Simulation summary

Crystal, Symmetry, Case, Functional, Remark, Result
clean Si(001)-(2×1), -, "reaction BH3(g) → BH2* + H* (dissociative adsorption) at neighbouring atoms of two dimers in one row (bare Ge and bare Ge), 2.36 nm² cell", transition-state theory on r2SCAN+rVV10, this method missed its lab check on barriers; a higher saddle may lie on the way, log10(k/s⁻¹) from the adsorbed state at 400 °C 5.6; log10(k/s⁻¹) from the adsorbed state at 600 °C 7.4; log10(k/s⁻¹) from the adsorbed state at 800 °C 8.5; log10(k/s⁻¹) from the adsorbed state at 1000 °C 9.3
OH(a) → H(a) + O(a) on the Si-terminated (111) face of the C54 polymorph of TiSi2, -, -, optB88-vdW//rev-vdW-DF2, not checked against measurements, ΔE of reaction with adsorbates at infinite separation -0.59 eV
layered hexagonal (held flat) AlN with Sc on 8.33% of the cation sites, -, "clamped to the wurtzite phase's (0001) plane at 0% biaxial strain, one quasi-random Al44Sc4N48 cell", HSE06 on r2SCAN+rVV10 geometries, not checked against measurements, "ΔE_v (E_v minus that of the wurtzite film, anion-referenced) 1.54 eV; anion-aligned CBM shift from the wurtzite film -0.09 eV"
reaction 1/2 [RhCl(CO)2]2(g) + 1/2 [AlCl3]2(g) + 2 H2(g) → RhAl(s) + 2 CO(g) + 4 HCl(g), -, -, rev-vdW-DF2, "this method missed its lab check, putting depositions too far uphill", ZPE-uncorrected reaction energy (electronic energies only) 3.09 eV; reaction Gibbs energy at 200 °C with all gaseous species at partial pressures of 1 bar 0.92 eV; reaction Gibbs energy at 300 °C with all gaseous species at partial pressures of 1 bar 0.50 eV; reaction Gibbs energy at 400 °C with all gaseous species at partial pressures of 1 bar 0.08 eV
amorphous In-Ga oxide (In:Ga = 1:1), -, "O atom (bonded to 1 In and 2 Ga at 1.84 to 2.43 Å), defect-free, quenched sample 4", r2SCAN with semicore states, such values missed their lab check; a learned potential made the glass, ¹⁷O quadrupole coupling constant (C_Q) 5.17 MHz
interstitial H in non-crystalline Ga-Zn oxide of metal ratio Ga:Zn = 1:1, -, "162-atom sample no. 3, Fermi level at the conduction band minimum, against ½H2", HSE06, a learned potential made the glass; not checked against measurements, "E_f at the most stable site (q = +1) -0.52 eV; E_form at the most stable site (q = -1, hydride only for q = -1) -0.39 eV"
Si on W's site in free-standing monolayer 2H-WSe2, -, -, r2SCAN+rVV10+SOC, such values missed their lab check, (2-/-) double acceptor level above the valence band 1.59 eV; (2-/-) double acceptor level below the conduction band -0.18 eV; absolute (-1/-2) transition level (vacuum level = 0) -3.50 eV
AlMe3 adsorbed on bare Pt(111), -, "coverage 0.94 per nm², intact", r2SCAN+rVV10, "this method missed its lab check; counts from the monomer, though the vapour can be largely dimers; at best metastable, as a reacted form is lower in r2SCAN+rVV10", "E_slab+ads − E_slab − E_ads,free -0.69 eV"
O vacancy in amorphous In–Ga–Zn–O with a cation ratio In:Ga:Zn of 2:3:1, -, 174-atom sample no. 7, HSE06 + transition-state theory with r2SCAN prefactors, a learned potential made the glass; not checked against measurements; a lower path may be missing, log₁₀(D / cm² s⁻¹) in charge state +2 at 100 °C -24.5; log₁₀(D / cm² s⁻¹) in charge state +2 at 200 °C -19.4; log₁₀(D / cm² s⁻¹) in charge state +2 at 300 °C -16.0; log₁₀(D / cm² s⁻¹) in charge state +2 at 400 °C -13.7
Mg-doped polar orthorhombic ZrO2 (Pca2₁) with Mg on 6.25% of cation sites and charge-compensating vacancies on 3.12% of O sites, -, "(001) film at 0% biaxial strain, one quasi-random Zr30Mg2O62 cell", r2SCAN+rVV10, the polar phase is strongly distorted, average Bader charge per Mg atom 1.77 e; average Bader charge per Zr atom 2.68 e; average Bader charge per O atom -1.36 e
ZrO2 in non-crystalline form, -, "one N2 molecule, at one cell's lowest site, centred 0.74 Å from the nearest atom of the undisturbed glass, closest contact N to Zr 2.43 Å, at rest", r2SCAN+rVV10, "a learned potential made the glass; bonds of the glass change; for the intact gas, which may also react with the glass", rigid-host harmonic ω_max of the guest 2400 cm^-1; 2nd highest guest harmonic frequency in the frozen-host approximation 330 cm^-1; 3rd highest harmonic vibrational wavenumber of the guest in the rigid glass 300 cm^-1; rigid-host harmonic frequency ω of guest mode 4 (in descending order of frequency) 260 cm^-1; rigid-host harmonic frequency ω of guest mode 5 (in descending order of frequency) 240 cm^-1; rigid-host harmonic frequency ω of guest mode 6 (in descending order of frequency) 200 cm^-1
Ge, -, "Nb_Ge, net spin 1 μB at charge 0 and 2 μB at charge -1", r2SCAN, one charge would lose its carrier to a band; such values missed their lab check, "structural relaxation energy of the q = 0 state from the atomic positions of the q = -1 state 0.03 eV; Huang–Rhys factor in charge state 0, starting from the geometry of charge state -1 1.8; energy of the effective phonon mode at charge 0, 1D configuration coordinate for the 0/-1 transition 15 meV; structural relaxation energy of the q = -1 state from the atomic positions of the q = 0 state 0.03 eV; Huang–Rhys factor in charge state -1, starting from the geometry of charge state 0 1.8; energy of the effective phonon mode at charge -1, 1D configuration coordinate for the 0/-1 transition 16 meV"
interstitial H in amorphous In-Ga-Zn oxide (In:Ga:Zn = 3:2:1), -, "charge +1, as a hydroxyl whose O is bonded to Ga at 2.02 Å, In at 2.17 Å, In at 2.21 Å, with the next O 1.68 Å from H", r2SCAN, a learned potential made the glass; this method's wavenumbers just missed their lab check, calculated harmonic O-H stretch frequency 3098 cm^-1; length of the O–H bond 0.994 Å; Bader net charge on hydrogen 0.62 e
electron-impact fragmentation of NbF5 gas into the cation NbF4⁺ and the atomic anion F⁻, -, -, ωB97M-V//ωB97X-D3(BJ), not checked against measurements, thermochemical threshold at 0 K 10.15 eV
the gas-phase dissociative ionization e⁻ + C3H8 → iPr + H⁺ + 2 e⁻, -, parent molecule: propane, ωB97M-V//ωB97X-D3(BJ), -, thermochemical threshold at 0 K 17.58 eV
Si, "Fd-3m, No. 227", "ordered substitutional alloy with Zn occupying 1/16 of the Si sites, neutral Si15Zn cell of symmetry F-43m", r2SCAN, -, lattice constant a_avg expressed for the parent unit cell 5.448 Å; ΔV per Zn atom vs. the undoped host 1.4 Å3